First-principles data

* surface reaction acac(ads) + O(ads) → CH₃C(O)CC(CH₃)O(ads) + OH(ads) on Mo(110), acac: acetylacetonate: rev-vdW-DF2 C-H distance in the transition state (breaking bond) 1.62 Å, H-O distance in the transition state (forming bond) 1.31 Å, magnitude of the transition state's imaginary frequency (rigid slab) 1610 cm-1, net Bader charge on the adsorbate in the transition state -2.71 e, zero-point correction to the forward barrier -0.15 eV
* Ru(101̄1): cyclo[C(CHCH)CHCHCHCH]* → cyclo[C(CHC)CHCHCHCH]* + H*: rev-vdW-DF2 C-H distance in the transition state (breaking bond) 1.61 Å, magnitude of the transition state's imaginary frequency (rigid slab) 852 cm-1, net Bader charge on the adsorbate in the transition state -0.86 e, zero-point correction to the forward barrier -0.13 eV